Formula & Symmetry & Functional & Result & experiment \\
\hline
Hf2NbZr3Zn6 & Cmm2 & DFT (PBE) & ρ 8.467 g/cm³; average nearest-neighbor distance ⟨dNN⟩ 2.792 Å; unit cell dimension a 4.278 Å; b-axis length 12.82 Å; c 7.982 Å; average bond length from Hf to its 12 closest atoms 3.043 Å & - \\
dhcp cobalt metal & - & DFT (PBE) & density of states N(E) averaged over approximately EF ± 0.4 eV 1.034 states/eV per atom; electron spin polarization in an energy window around EF -63.96 %; maximum atom-resolved spin moment 1.653 μB & Co (phase not stated): ordered moment 1.71 μB (for Co, net of 3d and 4s parts, neutron diffraction) \\